Compound	Symmetry	Case	Method	Remark	m<sub>e</sub>* [mₑ]
tetragonal perovskite PbTiO<sub>3</sub>	-	-	GLLB-SC	doubtful	1.30
In<sub>6</sub>AlGaSe<sub>8</sub>	Amm2	same cell size and shape as In<sub>6</sub>AlGaTe<sub>8</sub>	rSCAN	doubtful	0.45
SnSiO4	P2	-	LDA	-	0.51
ZrSnO<sub>4</sub>	C2	-	PBE	-	0.79
Ga<sub>4</sub>AlP<sub>5</sub>	Imm2	-2.4% isotropic strain within the (001) plane	PBE	doubtful: differences from other cells or methods may come from unequal k-meshes, smearings or other settings	0.31
SrSnO2	P4mm	-	r²SCAN+rVV10	-	0.58
Na3Ba3BiP2	P-6	+1.8% shear strain between [0001] and [11-20]	PBEsol	-	0.21
AlCu2InO4	P2/m	on the lattice of ScCu2InO4	LAK	-	0.54
Mg<sub>2</sub>Cd<sub>3</sub>Zn<sub>3</sub>O<sub>8</sub>	P3m1	uniaxial strain ε = +1.2% along [0001]	PBEsol	doubtful: the gap is so narrow that the bands may be inverted	0.12
Cd3ZnSe4	P21	-	PBEsol	-	0.06
TiSiO<sub>4</sub>	P-3m1	-	SCAN	-	1.28
Zn3SeTe2	P3m1	-	PBE	-	0.08
Ge2Sb2Se2Te3	Cm	-	GLLB-SC	-	0.23
beta-Li2SO4	P21/c	-0.75% uniaxial strain along [010]	PBEsol	-	0.64
anti-Ruddlesden–Popper Ca<sub>4</sub>As<sub>2</sub>O	-	uniaxial [001] strain of +2%, laterally clamped	PBE	-	0.27
InAl<sub>2</sub>N<sub>3</sub>	Cc	-	PBEsol	-	0.23